Simulation summary

When monoclinic Ge₂BiSb₃Te₈ (space group Pm, monoclinic) (-1.6% biaxial strain in the (001) plane) is calculated with rev-vdW-DF2, the energy difference ΔE with respect to the unstrained lattice is 3.855 meV per atom and the average in-plane stress (tensile positive) is -1.178 GPa. We ran PBEsol on wurtzite LiCl (+1.5% shear strain between [0001] and [11-20]) and found that its lowest optical-branch frequency at the BZ center (negative for an imaginary mode) is 72.56 cm⁻¹, its relative permittivity εr (electronic contribution, averaged over directions) is 2.540 and its directionally averaged long-wavelength refractive index is 1.594. In the lab, unstrained LiCl (rocksalt, Fm-3m) shows an electronic permittivity of 2.7 (long-wavelength electronic) and a refractive index of 1.66 (single crystal). We ran PBE on tetragonal HfO₂ (at 2 GPa) and found that its a-axis lattice constant is 3.579 Å, its lattice parameter c is 5.199 Å, its mass density is 10.50 g/cm³, its average nearest-neighbor distance ⟨dNN⟩ is 2.063 Å, its shortest Hf–neighbor distance in the first coordination shell is 2.063 Å and its maximum first-shell bond length around hafnium is 2.063 Å. Measurements on HfO2 (phase not stated) at ambient pressure find a density of 10.108 g/cm³ (X-ray diffraction). We ran PBE+U on monoclinic Cr₂V₄O₁₁ (space group C2/m, monoclinic) and found that its largest atomic spin magnetic moment is 3.190 Bohr magnetons.